HSE06 gives monoclinic Ca₆Si₂SO (C2/m) (remark: doubtful: the cell and its end members may not have kept one structure) an alloy formation enthalpy from the Imma parent compounds Ca₃SiO and Ca₃SiS of 38.07 meV per atom.